Calculated properties

| crystal | symmetry | case | method | surface energy σ [J/m^2] | lab value |
|---|---|---|---|---|---|
| hcp Co (0001) | P63/mmc | 6.0 Å thick film | EAM (force field) | 2.42 | Co (β (HCP), P63/mmc): mean surface energy = 2.1 J/m² |